Simulation summary

Within r²SCAN+SOC, the (110) LuPo surface in Fm-3m (13.0 Å thick) is found to have a density of states within about 0.2 eV of the Fermi energy of 0.771 states/eV per atom.

Within r²SCAN+D3(BJ)+SOC, Y3Ag2Al7 in R-3m is found to have a density of states within about 0.4 eV of the Fermi energy of 0.340 states/eV per atom.

Within vdW-DF2, elpasolite Cs2NaYCl6 is found to have a computed max. energy gap near E_F of 4.962 eV and a computed HOMO-LUMO gap of 4.962 eV.

the (11-20) Ga2Al2N3P surface in R3m (6.5 Å thick) was studied in HISS (remark: doubtful: it includes the strain energy of another functional's geometry), where its surface energy γ equals 1.02 J/m2.

Within r²SCAN+SOC, Sr2Ag6In in P-3m1 is found to have a density of states within about 0.4 eV of the Fermi energy of 0.397 states/eV per atom.

the (010) CaNi2P4 surface in Fddd (6.9 Å thick) was studied in r²SCAN+rVV10, where its electron work function equals 3.97 eV.

Within DFT (PBEsol), Li_Cu in chalcopyrite CuGaTe2 (substitution level 1/8) is found to have a ΔE_sub of -1.30 eV.

Pb_Al (site 1 of 2) in Ga3Al2BAs6 in P1 (substitution level 1/4) was studied in DFT-LDA (remark: doubtful: it includes the strain energy of another functional's geometry), where its ΔE_sub equals 2.02 eV.